Computed values

Q: What does the study of a defect in HSE06 (with r²SCAN's lattice and size correction) give for substitutional selenium on the tin site (Se_Sn) in Sn3GeO8 in Immm?
A: The depth of the defect donor level from the conduction band edge (HSE06 hybrid functional) is 1.21 eV and the HSE06 trap depth of the deepest defect level, relative to the nearest band edge is 1.21 eV.

Q: What does the study of a defect in HSE06 (with r²SCAN's lattice and size correction) give for N on O's site in Ag2HfTeO6 in R3?
A: The depth of the defect donor level from the conduction band edge (HSE06 hybrid functional) is 1.95 eV, the HSE06 defect acceptor level above the VBM is 1.42 eV and the HSE06 trap depth of the deepest defect level, relative to the nearest band edge is 1.05 eV.

Task: estimate the a hydrogen-like model (on r²SCAN+rVV10's band mass) result for Ta on Bi's site in Bi2SnSe4 in R-3m (remark: a hydrogen-like estimate).
Answer: depth of the defect donor level from the conduction band edge (HSE06 hybrid functional) 0.00 eV and HSE06 trap depth of the deepest defect level, relative to the nearest band edge 0.00 eV

Task: estimate the the study of a defect in HSE06 (with r²SCAN+rVV10's lattice and size correction) result for substitutional niobium on the hafnium site (Nb_Hf) in CdI2-type HfS2.
Answer: depth of the defect donor level from the conduction band edge (HSE06 hybrid functional) 0.92 eV, HSE06 defect acceptor level above the VBM 1.44 eV and HSE06 trap depth of the deepest defect level, relative to the nearest band edge 0.92 eV

Task: estimate the the study of a defect in HSE06 (in r²SCAN's lattice) result for substitutional cadmium on the aluminum site (Cd_Al) in Sr12Al14O33 in I-4.
Answer: depth of the defect donor level from the conduction band edge (HSE06 hybrid functional) 2.90 eV, HSE06 defect acceptor level above the VBM 0.86 eV and HSE06 trap depth of the deepest defect level, relative to the nearest band edge 0.86 eV

Task: estimate the the study of a defect in HSE06 (with r²SCAN's lattice and size correction) result for substitutional vanadium on the germanium site in ZnAl2GeN4 in I-42m.
Answer: depth of the defect donor level from the conduction band edge (HSE06 hybrid functional) 2.16 eV, HSE06 defect acceptor level above the VBM 3.40 eV and HSE06 trap depth of the deepest defect level, relative to the nearest band edge 2.09 eV

Q: What does the study of a defect in HSE06 (with r²SCAN+rVV10's lattice and size correction) give for substitutional antimony on the gallium site (Sb_Ga) in InGaAsP in R3m?
A: The depth of the defect donor level from the conduction band edge (HSE06 hybrid functional) is 0.35 eV and the HSE06 trap depth of the deepest defect level, relative to the nearest band edge is 0.35 eV.

Q: What does the study of a defect in HSE06 (with r²SCAN+rVV10's lattice and size correction) give for substitutional molybdenum on the indium site (Mo_In) in InGa3Sb4 in P-43m?
A: The depth of the defect donor level from the conduction band edge (HSE06 hybrid functional) is 0.22 eV and the HSE06 trap depth of the deepest defect level, relative to the nearest band edge is 0.22 eV.

Task: estimate the a hydrogen-like model (on r²SCAN+rVV10's band mass) result for interstitial silver (Ag_i) in AgCuZnSiTe4 in I-4 (remark: a hydrogen-like estimate).
Answer: depth of the defect donor level from the conduction band edge (HSE06 hybrid functional) 0.01 eV and HSE06 trap depth of the deepest defect level, relative to the nearest band edge 0.01 eV

Task: estimate the the study of a defect in HSE06 (with r²SCAN's lattice and size correction) result for substitutional iron on the yttrium site (Fe_Y) in Ba2Y2O5 in C2/m.
Answer: depth of the defect donor level from the conduction band edge (HSE06 hybrid functional) 3.66 eV, HSE06 defect acceptor level above the VBM 2.57 eV and HSE06 trap depth of the deepest defect level, relative to the nearest band edge 1.79 eV

Task: estimate the a hydrogen-like model (on r²SCAN+rVV10's band mass) result for interstitial hydrogen (H_i) in HgCdTeS in R3m (remark: a hydrogen-like estimate).
Answer: depth of the defect donor level from the conduction band edge (HSE06 hybrid functional) 0.01 eV and HSE06 trap depth of the deepest defect level, relative to the nearest band edge 0.01 eV

Q: What does the study of a defect in HSE06 (with r²SCAN's lattice and size correction) give for Cl on O's site in cubic La2O3 in Ia-3?
A: The depth of the defect donor level from the conduction band edge (HSE06 hybrid functional) is 0.64 eV and the HSE06 trap depth of the deepest defect level, relative to the nearest band edge is 0.64 eV.